With RPBE//r²SCAN+rVV10, we obtain for the reaction In* + 3 F* + 2 HI(g) → In vacancy + InFI2(g) + 2 HF(g) at a top In atom (originally bonded to 3 O and 3 F) on fluorinated bixbyite In2O3(111), with 3.4 F per nm² (1.78 nm² cell) (remark: r2SCAN+rVV10 missed its lab check on which materials etch) an overall reaction energy per removed atom of 2.01 eV. Calculations on the reaction Al* + 3 F* + TMEDA(g) → Al vacancy + AlF3(TMEDA)(g) (TMEDA = tetramethylethylenediamine) at a top Al atom (originally bonded to 3 F and 3 O) on fluorinated α-Al2O3(0001), with 10.2 F per nm² (in a rebuilt form of the surface, 1.37 nm² cell) with HSE06-D3(BJ)//r²SCAN+rVV10 (remark: not checked against measurements; the starting site has a lower form; the surface has many rebuilt forms, and lower ones may exist) yield an overall reaction energy per removed atom of 2.42 eV. With HSE06-D3(BJ)//r²SCAN+rVV10, we obtain for the reaction Co* + 2 Cl* + CH4(g) → Co vacancy + CoCl(CH3)(g) + HCl(g) at a top Co atom (originally bonded to 5 Cl) on CoCl2(10-14) (1.49 nm² cell) (remark: r2SCAN+rVV10 missed its lab check on which materials etch) an overall reaction energy per removed atom of 4.94 eV. Calculations on the etch reaction ZnCl2(s) + THF(g) → ZnCl2(THF)(g) of solid ZnCl2 (Pna21) with rev-vdW-DF2//r²SCAN+rVV10 (remark: only r2SCAN+rVV10 has a lab check's verdict) yield an overall reaction energy per removed atom of 0.61 eV. With HSE06-D3(BJ)//r²SCAN+rVV10, we obtain for the reaction Mg* + 2 Cl* + en(g) → Mg vacancy + MgCl2(en)(g) (en = ethylenediamine) at a top Mg atom (originally bonded to 5 Cl) on MgCl2(10-14) facet (1.56 nm² cell) (remark: not checked against measurements) an overall reaction energy per removed atom of 1.21 eV. With HSE06-D3(BJ)//r²SCAN+rVV10, we obtain for the etch reaction AlF3(s) + 2 H(Me2amd)(g) → AlF(Me2amd)2(g) + 2 HF(g) (Me2amd = N,N'-dimethylacetamidinate) of solid AlF3 (R-3c) (remark: only r2SCAN+rVV10 has a lab check's verdict) an overall reaction energy per removed atom of 3.20 eV. With rev-vdW-DF2//r²SCAN+rVV10, we obtain for the reaction Ga* + 3 F* + SiCl4(g) → Ga vacancy + GaF2Cl(g) + SiFCl3(g) at a top Ga atom (originally bonded to 6 F) on GaF3(01-12) at its sixfold site (2.01 nm² cell) (remark: r2SCAN+rVV10 missed its lab check on which materials etch) an overall reaction energy per removed atom of 2.74 eV. With r²SCAN+rVV10, we obtain for the reaction Cu* + HCl(g) + 2 PMe3(g) → CuCl(PMe3)2(g) + 0.5 H2(g) at the added Cu atom (originally bonded to 3 Cu) on Cu(111) with one atom added on the surface (1.37 nm² cell) (remark: not checked against measurements) an overall reaction energy per removed atom of -2.11 eV.